[r2SCAN+SOC] YScSe2 [P-3m1, No. 164], neutral Se vacancy (V_Se), simulation box of 36 atoms: density of states within about 0.4 eV of the Fermi level = 0.638 states/eV per atom
[r²SCAN] La6RhSb2 [P31m]: density of states within about 0.4 eV of the Fermi level = 1.106 states/eV per atom
[mBEEF] Ti2TaRuAl4 [Pmm2], Mo substituting for Ta, 1 in 4: density of states within about 0.4 eV of the Fermi level = 0.633 states/eV per atom
[r²SCAN] Sr4Ga3Ge [Pmm2, No. 25], neutral Ga vacancy (V_Ga) (site 2 of 3), simulation box of 32 atoms: density of states within about 0.4 eV of the Fermi level = 0.656 states/eV per atom
[HSE06] Co2Sn13 [P-1, No. 2], Ge-on-Sn substitution (Ge_Sn) (site 1 of 7), substitution level 1/26: density of states within about 0.4 eV of the Fermi level = 0.319 states/eV per atom
[MS-PBEl] HfZrCTe [P63mc, No. 186], neutral antisite Te on the Hf sublattice (Te_Hf), simulation box of 32 atoms: density of states within about 0.4 eV of the Fermi level = 0.275 states/eV per atom
[PBEsol] Ba3Ru2O7 [I4/mmm, No. 139], neutral Ru vacancy (V_Ru), simulation box of 24 atoms (remark: doubtful): density of states within about 0.4 eV of the Fermi level = 0.462 states/eV per atom, spin polarisation near the Fermi level = 39.14 %, net spin moment of the cell = 1.657 μB, largest spin moment on one atom = 1.000 μB
[HSE06] ZrV15C8S8 [P3m1, No. 156]: density of states within about 0.4 eV of the Fermi level = 0.441 states/eV per atom
[mBEEF] Au4In [C2/m, No. 12], neutral Kr in an interstitial position (Kr_i), simulation box of 30 atoms: density of states within about 0.4 eV of the Fermi level = 0.254 states/eV per atom
[rVV10] 1T-TiTe2 [P-3m1]: density of states within about 0.4 eV of the Fermi level = 0.577 states/eV per atom
[r2SCAN+SOC] HfTa2Nb5N8 [P1, No. 1]: density of states within about 0.4 eV of the Fermi level = 0.245 states/eV per atom
[PBEsol] WMoSn [I4/mmm, No. 139], neutral W vacancy (V_W), simulation box of 30 atoms: density of states within about 0.4 eV of the Fermi level = 0.509 states/eV per atom
[r2SCAN+SOC] Nb3Ir4Zn [P4/mmm], Ga substituting for Zn, 1 in 4: density of states within about 0.4 eV of the Fermi level = 0.753 states/eV per atom
[PBEsol] Hf2Ti2N [Cmmm, No. 65] (remark: doubtful: it relaxed to a cell whose proportions differ from the given one's by over 8%): density of states within about 0.4 eV of the Fermi level = 0.894 states/eV per atom, highest zone-centre vibration of the computed cell = 547.2 cm⁻¹, energy of mixing from Ti4N and Hf4N in the Cmmm structure = 21.59 meV/atom
[PBEsol] Ca2PtZn3Ga4 [P-4m2, No. 115], neutral antisite Ga on the Ca sublattice (Ga_Ca), simulation box of 30 atoms: density of states within about 0.4 eV of the Fermi level = 0.410 states/eV per atom
[HSE06] B13C2 [R-3m, No. 166], In-on-B substitution (In_B) (next to 2 C), substitution level 1/26: density of states within about 0.4 eV of the Fermi level = 0.080 states/eV per atom